## MoSSe (space group P-3m1, No. 164), freestanding sheet, 3 layers
PBE+D3(BJ) results
mean distance to the closest neighbouring atom: 2.446 Å
thickness t measured between outermost atomic centres: 15.75 Å
mean layer spacing: 6.256 Å

## CoFe(10-10) slab (space group R-3m, No. 166), 5.0 Å film
PBEsol results
mean distance to the closest neighbouring atom: 2.405 Å
film thickness t from the outermost nuclear positions: 4.217 Å
shortest nearest-neighbor distance: 2.374 Å